{"formula": "Nb2PdSe5Te", "sg": "Cm", "xc": "HISS", "remark": "doubtful: it includes the strain energy of another functional's geometry", "energy of mixing from PdNb2Se6 and PdNb2Te6 in the C2/m structure [meV/atom]": -5.759}